{"formula": "BaMgAg", "sg": "Pnma", "case": "Pb substituting for Mg, 1 in 8", "xc": "r2SCAN meta-GGA", "lattice parameter along the a axis [Å]": 8.083, "unit-cell parameter b [Å]": 4.958, "cell parameter along the c axis [Å]": 9.192, "avg. dopant–NN distance (4 neighbors) [Å]": 3.156, "volume change per atom [%]": -0.301}
{"formula": "Ga3BNAs3", "sg": "P1", "case": "neutral H interstitial, 32-atom cell", "xc": "r2SCAN+rVV10", "density of electronic states g(E) within roughly 0.4 eV on either side of the Fermi level [states/eV per atom]": 0.109}